Computed values

single W atom adsorbed on the Au(111) surface at a biaxial tensile strain of 1.5%
functional: transition-state theory on PBEsol with r2SCAN+rVV10's prefactor
remark: not checked against measurements; the adatom is metastable, as it's lower once it enters or rearranges the surface; the prefactor is assumed, and may be tenfold off
per-path rate constant for adatom exchange with a surface atom at 25 °C: 1.8e+08 s⁻¹
per-path rate constant for adatom exchange with a surface atom at 100 °C: 1.2e+09 s⁻¹
per-path rate constant for adatom exchange with a surface atom at 250 °C: 1.1e+10 s⁻¹
per-path rate constant for adatom exchange with a surface atom at 400 °C: 3.5e+10 s⁻¹

a single Re adatom on Cu(110)
functional: transition-state theory on r2SCAN+rVV10
remark: this method missed its lab check on barriers; the adatom is metastable, as it's lower once it enters or rearranges the surface; functionals disagree on its spin; the prefactor is assumed, and may be tenfold off
per-path rate constant for adatom exchange with a surface atom at 25 °C: 6.2e+10 s⁻¹
per-path rate constant for adatom exchange with a surface atom at 100 °C: 1.4e+11 s⁻¹

germanium adatom on molybdenum (211)
functional: transition-state theory on PBEsol with r2SCAN+rVV10's prefactor
remark: the same calculation in r2SCAN+rVV10 missed its lab check on barriers; the prefactor is assumed, and may be tenfold off
per-path rate constant for adatom exchange with a surface atom at 25 °C: 4e-17 s⁻¹
per-path rate constant for adatom exchange with a surface atom at 100 °C: 2.5e-11 s⁻¹
per-path rate constant for adatom exchange with a surface atom at 250 °C: 9.9e-05 s⁻¹
per-path rate constant for adatom exchange with a surface atom at 400 °C: 0.45 s⁻¹